Calculated properties

compound, space group, functional, remark, net magnetic moment [μB/atom]
TiLa2O5, No. 62, DFT (r2SCAN), -, 0.00
GeS2, No. 122, r2SCAN+rVV10, -, 0.00
InMg2C, No. 12, DFT (r2SCAN), -, 0.00
MoAlO3, No. 148, r2SCAN+U, -, 0.00
Cs4SiBr3, No. 111, DFT (r2SCAN), -, 0.00
MgSbTe, No. 164, r2SCAN+rVV10, -, 0.00
SbSe3, No. 4, r2SCAN+rVV10, -, 0.00
ordered W0.5Mo0.5N2, No. 19, DFT (r2SCAN), -, 0.00
BaSrCu2S3, I4mm, DFT (r2SCAN), -, 0.00
WNi2O6, No. 2, r2SCAN+U, -, 0.22
AlSc2N3, No. 156, DFT (r2SCAN), the magnetic order is undecided, 0.01
Mg3SnP2Se2, P3m1, r2SCAN+rVV10, -, 0.00